First-principles data

Calculations on the aqueous cleavage of the Ga-P bond of Ga(OH)2(H2O)-PH2 (a cluster model of GaP) by OH⁻ (2 further explicit waters, etchant at 1 mol/L, hydrolysis) with r2SCAN-D4/SMD//B3LYP-D4 (remark: this method missed its lab check; the change with temperature is unreliable; the metal has fewer neighbors than in many solids, so may react far more easily than its film; the metal may hold too few waters; ωB97M-V's barriers on metals are below measured ones) yield a log10 of the Eyring rate constant per bond (s⁻¹) at 80 °C and 1 M etchant of -1.0. Calculations on the aqueous oxidation of the Si-Si bond of Si(SiH3)2(OH)-SiH3 (a cluster model of silicon) by H2O2 (3 further explicit waters, etchant at 1 mol/L, multistep oxidation) with DLPNO-CCSD(T)/CBS//B3LYP-D4 plus ωB97M-V/SMD solvation (remark: this method missed its lab check; the change with temperature is unreliable) yield a log10 of the Eyring rate constant per bond (s⁻¹) at 80 °C and 1 M etchant of -5.1. Calculations on the reaction of the F⁻ anion with GeH(OH)2–SiH3 (model compound for SiGe) that cleaves the Ge–Si linkage in water (3 added explicit waters, c(etchant) = 1 mol/L, along the associative path) with LC-ωPBE-D3(BJ)/SMD//B3LYP-D4 (remark: this method missed its lab check; the change with temperature is unreliable; ωB97M-V's barriers for Ge and SiGe are far above those from measured etch rates) yield a log10 of the Eyring rate constant per bond (s⁻¹) at 80 °C and 1 M etchant of -10.9. Calculations on the aqueous oxidation of the Si-Si bond of Si(SiH3)(NH2)(OH)-SiH3 (a cluster model of silicon with nitrogen) by HO2⁻ (3 further explicit waters, etchant at 1 mol/L, multistep oxidation) with DLPNO-CCSD(T)/CBS//B3LYP-D4 plus ωB97M-V/SMD solvation (remark: this method missed its lab check; the change with temperature is unreliable) yield a log10 of the Eyring rate constant per bond (s⁻¹) at 80 °C and 1 M etchant of 7.7. Calculations on the aqueous cleavage of the Al-N bond of Al(OH)2(H2O)-NHAl(OH)2(H2O) (a cluster model of AlN) by H3PO4 (3 further explicit waters, etchant at 1 mol/L, a path on which the metal first binds the new group) with PBE0-D3(BJ)/SMD//B3LYP-D4 (remark: this method missed its lab check; the change with temperature is unreliable; the metal has fewer neighbors than in many solids, so may react far more easily than its film; the metal may hold too few waters; ωB97M-V's barriers on metals are below measured ones; forms with a further bridge, which can be much lower, were left out) yield a log10 of the Eyring rate constant per bond (s⁻¹) at 80 °C and 1 M etchant of 5.3 and a log10 of the Eyring rate constant per bond (s⁻¹) at 160 °C and 1 M etchant of 6.9. Calculations on the attack of water that breaks the Ge–Ge bond of the SiGe cluster model Ge(SiH3)2(OH)-GeH3 in the aqueous phase (associative route in pure H₂O, 3 explicit waters in addition to the reactants) with ωB97M-V/C-PCM//B3LYP-D4 (remark: this method missed its lab check; the change with temperature is unreliable; ωB97M-V's barriers for Ge and SiGe are far above those from measured etch rates) yield a decadic logarithm of the Eyring–Polanyi rate per bond in s⁻¹ at 80 °C in neat water of -11.2 and a decadic logarithm of the Eyring–Polanyi rate per bond in s⁻¹ at 160 °C in neat water of -8.3. Calculations on aqueous-phase Si–C bond cleavage by H2O in a SiF3-CH3 cluster model of low-k organosilicate glass (associative route in pure H₂O, 3 explicit waters in addition to the reactants) with PBE0-D3(BJ)/SMD//B3LYP-D4 (remark: this method missed its lab check; the change with temperature is unreliable) yield a decadic logarithm of the Eyring–Polanyi rate per bond in s⁻¹ at 80 °C in neat water of -10.4 and a decadic logarithm of the Eyring–Polanyi rate per bond in s⁻¹ at 160 °C in neat water of -7.7. With ωB97M-V/C-PCM//B3LYP-D4, we obtain for the aqueous oxidation of the Si-Ge bond of SiH2(GeH3)-GeH3 (a cluster model of SiGe) by H2O2 with NH3 (3 further explicit waters, etchant at 1 mol/L, its parts already together, multistep oxidation) (remark: this method missed its lab check; the change with temperature is unreliable; ωB97M-V's barriers for Ge and SiGe are far above those from measured etch rates) a log10 of the pseudo-first-order Eyring rate constant per bond in s⁻¹ at 80 °C and 1 mol/L preassociated etchant of -3.2. Calculations on the wet chemical oxidation of the Si-Ge bond in SiGe (cluster model Si(OH)3-GeH3) by HO2⁻ in water (stepwise oxidation mechanism, 3 additional explicit waters, etchant concentration 1 mol/L) with LC-ωPBE-D3(BJ)/SMD//B3LYP-D4 (remark: this method missed its lab check; the change with temperature is unreliable; ωB97M-V's barriers for Ge and SiGe are far above those from measured etch rates) yield a log10 of the Eyring rate constant per bond (s⁻¹) at 80 °C and 1 M etchant of 3.2. Calculations on the aqueous-phase hydrolysis of the In-N linkage by H3O⁺ in the In(OH)2(H2O)-NHIn(OH)2(H2O) cluster representing InN (with 3 extra water molecules treated explicitly, 1 mol L⁻¹ etchant, via hydrolysis) with PBE0-D3(BJ)/SMD//B3LYP-D4 (remark: this method missed its lab check; the change with temperature is unreliable; the metal has fewer neighbors than in many solids, so may react far more easily than its film; the metal may hold too few waters; ωB97M-V's barriers on metals are below measured ones; forms with a further bridge, which can be much lower, were left out) yield a log10 of the Eyring rate constant per bond (s⁻¹) at 80 °C and 1 M etchant of 2.1 and a log10 of the Eyring rate constant per bond (s⁻¹) at 160 °C and 1 M etchant of 4.0. With r2SCAN-D4/SMD//B3LYP-D4, we obtain for aqueous-phase Zn–O bond scission by H3PO4 in the Zn(OH)(H2O)2–OSn(OH)3 cluster model of In-, Ga-, Zn- or Sn-based oxides (IGZO, ITO, etc.) (3 additional explicit water molecules, 1 M etchant, pathway in which the metal first binds the incoming group) (remark: this method missed its lab check; the change with temperature is unreliable; the metal has fewer neighbors than in many solids, so may react far more easily than its film; the metal may hold too few waters; ωB97M-V's barriers on metals are below measured ones; forms with a further bridge, which can be much lower, were left out) a log10 of the Eyring rate constant per bond (s⁻¹) at 80 °C and 1 M etchant of 10.9 and a log10 of the Eyring rate constant per bond (s⁻¹) at 160 °C and 1 M etchant of 11.2. Calculations on the aqueous cleavage of the Si-C bond of Si(OSiH3)2(OH)-CH3 (a cluster model of a low-k organosilicate) by water (3 further explicit waters, in pure water, associative path) with ωB97M-V/C-PCM//B3LYP-D4 (remark: this method missed its lab check; the change with temperature is unreliable) yield a decadic logarithm of the Eyring–Polanyi rate per bond in s⁻¹ at 80 °C in neat water of -20.1 and a decadic logarithm of the Eyring–Polanyi rate per bond in s⁻¹ at 160 °C in neat water of -15.8. Calculations on the aqueous cleavage of the Si-O bond of Si(C(CH3)3)(OH)2-OSiH3 (a cluster model of a low-k film or a silane's monolayer) by F⁻ (3 added explicit waters, c(etchant) = 1 mol/L, along the associative path) with ωB97M-V/C-PCM//B3LYP-D4 (remark: this method missed its lab check; the change with temperature is unreliable) yield a log10 of the Eyring rate constant per bond (s⁻¹) at 80 °C and 1 M etchant of -0.9. Calculations on the aqueous oxidation of the Si-H bond of SiH2F-H by peracetic acid (3 further explicit waters, etchant at 1 mol/L, multistep oxidation) with r2SCAN-D4/SMD//B3LYP-D4 (remark: this method missed its lab check; the change with temperature is unreliable) yield a log10 of the Eyring rate constant per bond (s⁻¹) at 80 °C and 1 M etchant of 5.6. Calculations on the aqueous cleavage of the Si-Ge bond of Si(GeH3)(OH)2-GeH3 (a cluster model of SiGe) by water (helped by F⁻) (3 further explicit waters, etchant at 1 mol/L, direct path with no adduct) with PBE0-D3(BJ)/SMD//B3LYP-D4 (remark: this method missed its lab check; the change with temperature is unreliable; ωB97M-V's barriers for Ge and SiGe are far above those from measured etch rates) yield a log10 of the Eyring rate constant per bond (s⁻¹) at 80 °C and 1 M etchant of 2.0. With LC-ωPBE-D3(BJ)/SMD//B3LYP-D4, we obtain for the aqueous oxidation of the Ge-Ge bond of GeH2(GeH3)-GeH3 (a cluster model of germanium) by peracetic acid with HF (3 extra waters included explicitly, relative to the preassociated etchant at 1 M, single-step oxidation path) (remark: this method missed its lab check; the change with temperature is unreliable; B3LYP-D4 and ωB97M-V disagree, so the saddle may be misplaced; ωB97M-V's barriers for Ge and SiGe are far above those from measured etch rates) a log10 of the pseudo-first-order Eyring rate constant per bond in s⁻¹ at 80 °C and 1 mol/L preassociated etchant of -14.9.